r2SCAN+rVV10 gives the etch step (*NH)SiF3 + H2O(g) → *NH2 + SiF3(OH)(g) (H2O breaking the last Si-N back bond) on low-cristobalite SiO2(101) carrying 4.9 single silanol (≡Si–OH) sites per nm² (A_cell = 1.63 nm²) (remark: this method missed its lab check on barriers) an E_act (adsorbed reactants → TS) of 1.30 eV, a barrier height relative to the separated reactants of 0.53 eV and an Ea,rev (from adsorbed products) of 1.66 eV. ωB97M-V//r2SCAN+rVV10 predicts that the reaction InMe3 → InC2H6* + CH3* (InMe3 = trimethylindium) on amorphous Al2O3 with 7.2 OH per nm² (1.11 nm² cell) (remark: r2SCAN+rVV10 missed its lab check on barriers; includes a surface proton's move; one patch of a glass that a learned potential made; the slab has a lower form) has a surface reaction barrier starting from the adsorbed state of 0.42 eV. HSE06-D3(BJ)//r2SCAN+rVV10 gives the reaction O-H* + Hf(OiPr)4 → O-Hf(OiPr)3* + iPrOH (Hf(OiPr)4 = tetraisopropoxohafnium) on OH/NH-covered β-Si3N4(0001), with 6.0 OH nm⁻² and 6.0 NH nm⁻² (in-plane cell area 1.50 nm²) (remark: r2SCAN+rVV10 missed its lab check on barriers; the slab has a lower form) a surface reaction barrier starting from the adsorbed state of 0.40 eV and a TS energy relative to separated reactants of -1.26 eV. optB88-vdW//r2SCAN+rVV10 predicts that the reaction BuNH2 → C4H10N* + H* (by N-H scission; BuNH2 = butylamine) on bare Cu(111) (0.88 nm² cell) (remark: r2SCAN+rVV10 missed its lab check on barriers) has a surface reaction barrier starting from the adsorbed state of 1.69 eV and a TS energy relative to separated reactants of 0.60 eV.